At the r²SCAN+D3(BJ)-ATM level, Rb₂PdHg₂Cl₈ (C2/m, no. 12) shows a static relative permittivity of 7.6.